{"compound": "SnSr5Te6", "space_group": "C2/m", "method": "r²SCAN", "r2SCAN gap without the coupling [eV]": 2.16}
{"compound": "C11H16N6O6", "space_group": "P-1", "method": "r²SCAN", "r2SCAN gap without the coupling [eV]": 3.73}